Calculated properties

[ωB97M-V/SMD//B3LYP-D4] wet-etch scission of the Si-N bond in the silicon oxynitride cluster Si(OSiH₃)₂(NH₂)-NHSiH₃ by 2 × HF, 3 more waters included explicitly, 1 mol dm⁻³ etchant with its components already associated, proceeds associatively (remark: this method missed its lab check): relative electronic energy of the pre-reactive complex (separated reactants set to zero) = -62.3 kJ/mol, ΔE_elec of TS1 (Si–F formation, H transfer) vs. separated reactants = -62.2 kJ/mol, relative electronic energy of the first intermediate (adduct, separated reactants = 0) = -121.0 kJ/mol, ΔE(TS2, 2 H transfers) relative to separated reactants = -84.8 kJ/mol, electronic energy ΔE of intermediate 2 (adduct) referenced to the free reactants = -103.6 kJ/mol, electronic energy of transition state 3, where the silicon–fluorine bond forms, relative to infinitely separated reactants = -104.7 kJ/mol
[ωB97M-V/SMD//B3LYP-D4] wet-etch step in which HBr in water breaks the Al-P bond of the AlP cluster model Al(OH)₂(H₂O)-PH₂, extra explicit H2O: 3, etchant: 1 mol/L, preassociated, pathway: metal binds incoming ligand first (remark: this method missed its lab check; includes the metal's uptake of water; the metal may hold too few waters): relative electronic energy of the pre-reactive complex (separated reactants set to zero) = -80.6 kJ/mol, hydrogen-transfer TS1 electronic energy relative to separated reactants = -31.4 kJ/mol, electronic energy of the first intermediate relative to the separated reactants (with the bond whole and no new group other than water on the metal) = -136.7 kJ/mol, ΔEel(TS2, Al–Br formation) vs. separated reactants = -104.3 kJ/mol, Eel(INT2) − Eel(separated reactants) with the bond intact and a new non-H2O ligand on the metal = -116.6 kJ/mol, ΔE(TS3, Al–P cleavage) relative to isolated reactants = -115.9 kJ/mol
[ωB97M-V/SMD//B3LYP-D4] aqueous reaction of water with the HfO₂ model cluster Hf(OH)F₂-OHf(OH)₃ that breaks the Hf–O bond, hydrolysis pathway, in pure water, 3 extra water molecules treated explicitly (remark: this method missed its lab check; includes the metal's uptake of water; the metal may hold too few waters; forms with a further bridge, which can be much lower, were left out): relative electronic energy of the pre-reactive complex (separated reactants set to zero) = -185.9 kJ/mol, relative electronic energy of the Hf–O cleavage transition state (separated reactants as zero) = -124.9 kJ/mol, E_elec(PC) rel. to isolated reactants = -140.4 kJ/mol
[ωB97M-V/SMD//B3LYP-D4] the aqueous cleavage of the Ge-Si bond of GeH3-SiH3 (a cluster model of SiGe) by OH⁻ with N(CH3)4⁺, 3 further explicit waters, etchant at 1 mol/L, its parts already together, direct path with no adduct (remark: this method missed its lab check): relative electronic energy of the pre-reactive complex (separated reactants set to zero) = -23.2 kJ/mol, first transition-state electronic energy relative to the reactant asymptote (Ge–O formation, Ge–Si scission) = 50.7 kJ/mol, electronic energy change from the separated reactants to the intermediate in which the bond is broken and the central atom bears a new group = 44.6 kJ/mol, electronic energy change from the isolated reactants to transition state 2 (hydrogen transfer) = 66.4 kJ/mol, E_elec(PC) rel. to isolated reactants = -25.6 kJ/mol
[ωB97M-V/SMD//B3LYP-D4] the aqueous cleavage of the Ge-Ge bond of Ge(GeH3)(OH)2-GeH3 (a cluster model of germanium) by HF2⁻, no further explicit waters, etchant at 1 mol/L, associative path (remark: this method missed its lab check; with so few waters the separated reactants lie too high, so the etchant seems too reactive): relative electronic energy of the pre-reactive complex (separated reactants set to zero) = -39.9 kJ/mol, electronic energy of the first transition state (Ge-F bond formation) relative to the separated reactants = 7.7 kJ/mol, relative electronic energy of the first intermediate (adduct, separated reactants = 0) = -16.6 kJ/mol, electronic energy of the second intermediate (bond cleaved, new group on the central atom) relative to the separated reactants = 55.2 kJ/mol, ΔE_elec of the third TS (2 H transfers) relative to the isolated reactants = 78.4 kJ/mol, E_elec(PC) rel. to isolated reactants = -65.0 kJ/mol
[ωB97M-V/SMD//B3LYP-D4] aqueous reaction of water with the SiO₂ model cluster Si(OSiH₃)₂(OH)-OH that breaks the Si–O bond, 3 additional explicit water molecules, pure water, associative mechanism (remark: this method missed its lab check): relative electronic energy of the pre-reactive complex (separated reactants set to zero) = -41.1 kJ/mol, electronic energy of the first transition state (Si-O bond formation) relative to the separated reactants = -7.4 kJ/mol, relative electronic energy of the first intermediate (adduct, separated reactants = 0) = -9.3 kJ/mol, ΔE(TS2, 2 H transfers) relative to separated reactants = 22.0 kJ/mol, electronic energy ΔE of intermediate 2 (adduct) referenced to the free reactants = 18.9 kJ/mol, E_elec(TS3, H transfer) − ΣE_elec(isolated reactants) = 19.9 kJ/mol
[ωB97M-V/SMD//B3LYP-D4] SiF₃–N(CH₃)SiH₃ + H₃O⁺(aq) (Si–N acid hydrolysis, SiCN cluster model), 1 M etchant, 3 more waters treated explicitly, associative channel (remark: this method missed its lab check): relative electronic energy of the pre-reactive complex (separated reactants set to zero) = -24.6 kJ/mol, relative electronic energy of the first intermediate (adduct, separated reactants = 0) = -18.6 kJ/mol, electronic energy change from the isolated reactants to transition state 2 (hydrogen transfer) = -8.3 kJ/mol, electronic energy ΔE of intermediate 2 (adduct) referenced to the free reactants = -46.8 kJ/mol, E_elec(TS3, H transfer) − ΣE_elec(isolated reactants) = -51.6 kJ/mol, ΔE_elec of the adduct intermediate Int3 vs. separated reactants = -80.0 kJ/mol
[ωB97M-V/SMD//B3LYP-D4] In(OH)₂(H₂O)–SbH₂ + H₃O⁺(aq) (In–Sb acid hydrolysis, InSb cluster model), microsolvated by 3 additional H2O, c(etchant) = 1 mol/L, bond hydrolysis (remark: this method missed its lab check; includes the metal's uptake of water; the metal may hold too few waters): relative electronic energy of the pre-reactive complex (separated reactants set to zero) = -109.0 kJ/mol, electronic energy of the intermediate relative to the separated reactants (with the bond whole and no new group other than water on the metal) = -37.6 kJ/mol, relative electronic energy of TS2 (In-Sb scission, separated reactants as zero) = -25.1 kJ/mol, E_elec(PC) rel. to isolated reactants = -42.6 kJ/mol
[ωB97M-V/SMD//B3LYP-D4] the aqueous cleavage of the Ga-N bond of Ga(OH)F(H2O)-NHGa(OH)2(H2O) (a cluster model of GaN) by acid hydrolysis with H3O⁺, 3 further explicit waters, etchant at 1 mol/L, hydrolysis (remark: this method missed its lab check; includes the metal's uptake of water; the metal may hold too few waters; forms with a further bridge, which can be much lower, were left out): relative electronic energy of the pre-reactive complex (separated reactants set to zero) = -117.3 kJ/mol, electronic energy of the transition state relative to the separated reactants (Ga-N breaks and H transfer) = -26.3 kJ/mol, E_elec(PC) rel. to isolated reactants = -126.2 kJ/mol
[ωB97M-V/SMD//B3LYP-D4] aqueous reaction of water with the GeO₂ model cluster Ge(OH)₃-OGe(OH)₃ that breaks the Ge–O bond, 4 additional explicit water molecules, pure water, associative mechanism (remark: this method missed its lab check): relative electronic energy of the pre-reactive complex (separated reactants set to zero) = -73.6 kJ/mol, electronic energy of the first transition state (Ge-O bond formation) relative to the separated reactants = -52.4 kJ/mol, relative electronic energy of the first intermediate (adduct, separated reactants = 0) = -56.6 kJ/mol, electronic energy change from the isolated reactants to transition state 2 (hydrogen transfer) = -36.9 kJ/mol, electronic energy ΔE of intermediate 2 (adduct) referenced to the free reactants = -37.3 kJ/mol, E_elec(TS3, H transfer) − ΣE_elec(isolated reactants) = -29.6 kJ/mol
[ωB97M-V/SMD//B3LYP-D4] the aqueous cleavage of the Si-N bond of Si(NH2)2(OH)-NH2 (a cluster model of silicon nitride) by HO2⁻ (keeping its O-O bond), 3 further explicit waters, etchant at 1 mol/L, associative path (remark: this method missed its lab check): relative electronic energy of the pre-reactive complex (separated reactants set to zero) = -57.6 kJ/mol, electronic energy of the first transition state (Si-O bond formation) relative to the separated reactants = -23.4 kJ/mol, relative electronic energy of the first intermediate (adduct, separated reactants = 0) = -49.6 kJ/mol, electronic energy change from the isolated reactants to transition state 2 (hydrogen transfer) = -28.8 kJ/mol, electronic energy ΔE of intermediate 2 (adduct) referenced to the free reactants = -70.2 kJ/mol, E_elec(TS3, H transfer) − ΣE_elec(isolated reactants) = -52.8 kJ/mol
[ωB97M-V/SMD//B3LYP-D4] the aqueous cleavage of the Hf-N bond of Hf(OH)3-NH2 (a cluster model of the oxidised surface of a nitride of Hf) by OH⁻, 3 further explicit waters, etchant at 1 mol/L, hydrolysis (remark: this method missed its lab check; includes the metal's uptake of water; the metal may hold too few waters): relative electronic energy of the pre-reactive complex (separated reactants set to zero) = -228.6 kJ/mol, relative electronic energy of the Hf–N cleavage transition state (separated reactants as zero) = -188.0 kJ/mol, E_elec(PC) rel. to isolated reactants = -214.3 kJ/mol
[ωB97M-V/SMD//B3LYP-D4] wet-etch step in which HF in water breaks the Ge-Si bond of the SiGe cluster model GeH₂(SiH₃)-SiH₃, direct reaction in 1 M etchant without forming an adduct, 6 extra explicit solvent waters (remark: this method missed its lab check): relative electronic energy of the pre-reactive complex (separated reactants set to zero) = -27.3 kJ/mol, TS ΔEel vs. isolated reactants (Ge-F forming, Ge-Si breaking, H transfer) = 124.6 kJ/mol, E_elec(PC) rel. to isolated reactants = -28.7 kJ/mol
[ωB97M-V/SMD//B3LYP-D4] aqueous cleavage of the B-O bond of BF2-OSi(OH)3 (a cluster model of borosilicate glass) by F⁻ with NH4⁺, 3 more waters included explicitly, 1 mol dm⁻³ etchant with its components already associated, proceeds associatively (remark: this method missed its lab check): relative electronic energy of the pre-reactive complex (separated reactants set to zero) = -60.2 kJ/mol, electronic energy ΔE of the addition intermediate referenced to the free reactants = -123.9 kJ/mol, electronic energy of the second transition state relative to the separated reactants (B-F forms, B-O breaks and H transfer) = -40.7 kJ/mol, E_elec(PC) rel. to isolated reactants = -140.6 kJ/mol
[ωB97M-V/SMD//B3LYP-D4] wet-etch step in which H₃PO₄ in water breaks the Si-O bond of the SiO₂ cluster model Si(OH)F₂-OSiH₃, 1 M etchant, 2 more waters treated explicitly, associative channel (remark: this method missed its lab check): relative electronic energy of the pre-reactive complex (separated reactants set to zero) = -45.1 kJ/mol, electronic energy of the first transition state (Si-O bond formation) relative to the separated reactants = -34.6 kJ/mol, relative electronic energy of the first intermediate (adduct, separated reactants = 0) = -40.8 kJ/mol, electronic energy change from the isolated reactants to transition state 2 (hydrogen transfer) = -12.4 kJ/mol, electronic energy ΔE of intermediate 2 (adduct) referenced to the free reactants = -16.4 kJ/mol, ΔE(TS3, Si–O cleavage) relative to isolated reactants = -12.0 kJ/mol